crystal, symmetry, case, theory, remark, result
Ce3GeN, "Pm-3m, cubic", -, GGA-PBEsol, -, N(E) within ~0.2 eV of EF 1.852 states/eV per atom; spin polarisation near the Fermi level 15.94 %; maximum atom-resolved spin moment 0.471 μ_B
Ca5Ga4Ge, "P4/mmm, tetragonal", fixed Ca5Ga4Sn cell, HSE, -, N(E) within ~0.2 eV of EF 0.374 states/eV per atom
Nb3B4, "Immm, orthorhombic", ε_biax = +1.6% in the (010) plane, MS2, -, N(E) within ~0.2 eV of EF 0.292 states/eV per atom
Y2Ir2Co, "Immm, orthorhombic", under an applied pressure of 5 GPa, GGA-PBEsol, -, N(E) within ~0.2 eV of EF 1.045 states/eV per atom; spin polarisation near the Fermi level -44.45 %; maximum atom-resolved spin moment 1.030 μ_B; magnetocrystalline anisotropy per atom (positive favours an easy axis over an easy plane) 0.342 meV per atom; Ku 3.025 MJ/m³; orbital magnetic moment of the most magnetic element 0.103 μ_B
Ta3VCo2, "Fmm2, orthorhombic", -, LDA, -, N(E) within ~0.2 eV of EF 0.933 states/eV per atom
dinickel phosphide (Ni2P), "I4/mcm, tetragonal", -, r²SCAN, -, N(E) within ~0.2 eV of EF 0.570 states/eV per atom
AuCu3-type PuPt3, -, -, HSE12s, doubtful, N(E) within ~0.2 eV of EF 0.640 states/eV per atom; spin polarisation near the Fermi level 91.92 %; maximum atom-resolved spin moment 4.194 μ_B
TiCu2Al, "Fm-3m, cubic", -, MS2, -, N(E) within ~0.2 eV of EF 0.409 states/eV per atom; mean Fermi speed 5.151 10⁵ m/s
ordered WSi1.5Ge0.5, "Amm2, orthorhombic", -, AM05, -, N(E) within ~0.2 eV of EF 0.333 states/eV per atom
PtSSe, "I2_12_12_1, orthorhombic", -, GGA-PBEsol, -, N(E) within ~0.2 eV of EF 0.514 states/eV per atom
TaAsSe, "Immm, orthorhombic", -, r²SCAN, -, N(E) within ~0.2 eV of EF 0.438 states/eV per atom
La2PdCdSb2O2, "P-4m2, tetragonal", fixed La2PdZnSb2O2 cell, HSE, -, N(E) within ~0.2 eV of EF 0.191 states/eV per atom
YLuNi2In4, "Amm2, orthorhombic", -, HSE, doubtful, N(E) within ~0.2 eV of EF 0.310 states/eV per atom
Mg5Zn, "Amm2, orthorhombic", "+3% biaxial strain in (100), no Poisson relaxation", HSE, -, N(E) within ~0.2 eV of EF 0.333 states/eV per atom; E_strain 11.03 meV per atom; half-trace of the in-plane stress tensor (compression negative) 2.519 GPa
BaMgZn2, "R3m, rhombohedral", -, HSE, -, N(E) within ~0.2 eV of EF 0.554 states/eV per atom; mean Fermi speed 4.953 10⁵ m/s
lithium ozonide (LiO3), "Imm2, orthorhombic", under +3.6% shear between [010] and [100], r²SCAN, -, N(E) within ~0.2 eV of EF 0.189 states/eV per atom; mean Fermi speed 3.534 10⁵ m/s; E_strain 1.312 meV per atom; shearing stress (τ) 1.236 GPa